Calculated properties

monoclinic COSc4 (space group P2/m, No. 10) | GGA-PBEsol | intrinsic resistivity at 300 K 40.7 μΩ cm